- ZnAg₃ (space group Pm3̄m, #221): PET-MAD-S 1.6 (machine-learned potential) formation energy from the elements -0.01 eV/atom
- LaAgTe2 (space group P-421m): MACE-MPA-0+D3(BJ) (machine-learned potential) formation energy from the elements -0.97 eV/atom
- AgSbF₆ (space group R3̄, #148): SevenNet-l3i5 (machine-learned potential) formation energy from the elements -2.10 eV/atom
- SrSe₂ (space group I4/mmm, #139): DFT-HSE06 (remark: doubtful: it includes the strain energy of another functional's geometry) formation energy from the elements -1.38 eV/atom